{"formula": "the gas-phase reaction [Mg(NMe2)2]2 → 2 Mg(NMe2)2", "xc": "r2SCAN-D4//PBE0-D3(BJ)", "remark": "not checked against measurements", "dissociation enthalpy at 298 K [kJ/mol]": 255.4}